Formula  Space group  System  Method  Remark  Result
Cr$_2$ZrCN$_2$  I4mm, No. 107  -  GGA-PBEsol  -  average volume per atom 9.9 A^3/atom
Al$_3$BP$_4$  R3m, No. 160  -  GFN1-xTB (tight binding)  -  average volume per atom 19.2 A^3/atom
CuGaS$_2$  P3m1, No. 156  (0001) plane strained biaxially by -4.5%, remaining dimensions unchanged  DFT-LDA  -  density of states N(E) averaged over approximately E$_F$ ± 0.2 eV 0.099 states/eV per atom
half-Heusler HfCoBi  F$\bar{4}$3m, No. 216  -  GGA-PBEsol  doubtful  harmonic mean of the directional hole effective masses 0.405 mₑ
La2RuAlO6  R-3  -1.5% uniaxial strain along [0001]  GGA-PBEsol  -  mean lateral strain ε$_{lat}$ 0.482 %
Cd$_2$SnO$_4$  Pbam, No. 55  -  HSE06@PBE  -  calculated smallest direct gap 1.859 eV
In2Ga2SbP3  Cmm2  +3.6% shear strain between [100] and [010]  GGA-PBE  -  E$_{strained}$ − E$_{unstrained}$ 2.307 meV per atom; τ 0.800 GPa
Nb$_2$Ni$_{12}$P$_7$  P$\bar{6}$, No. 174  -  GGA-PBE  -  net spin moment 0.00 μ_B/atom
AuGaTe$_2$  I4/mcm, No. 140  -  rSCAN  -  calculated band gap 0.00 eV
ordered Mg$_{0.2}$Zn$_{0.8}$S$_{0.8}$Se$_{0.2}$  R3m, No. 160  ε_[0001] = +4.5%, uniaxial  GGA-PBE  -  mean lateral strain ε$_{lat}$ -0.988 %
SrMnS$_3$  P6$_3$mc, No. 186  -  DFT-LDA  -  calculated band gap 0.00 eV
W$_4$Ag  I4/mmm, No. 139  -  GGA-PBEsol  -  density of states N(E) averaged over approximately E$_F$ ± 0.2 eV 0.919 states/eV per atom
AuIn  R$\bar{3}$m, No. 166  -  GGA-PBE  doubtful: it relaxed to a cell whose proportions differ from the given one's by over 8%  average volume per atom 22.2 A^3/atom
ordered Mg$_{0.25}$Zn$_{0.75}$S$_{0.5}$Se$_{0.5}$  P3m1, No. 156  -  PBE+D3  -  average volume per atom 21.8 A^3/atom
6H-ZnS  -  initial space group P63mc, form 2  SevenNet-l3i5+D3(BJ) (machine-learned potential)  -  C44 25.22 GPa; total energy per atom referenced to the wurtzite (B4) structure -6.02 meV per atom
Cd4N  Pm-3m  -  PET-OMat-S (machine-learned potential)  -  longitudinal sound velocity v$_l$ (polycrystalline) 3.084 km/s; v$_t$ (polycrystal) 1.154 km/s; Debye characteristic temperature from elastic data 142.3 K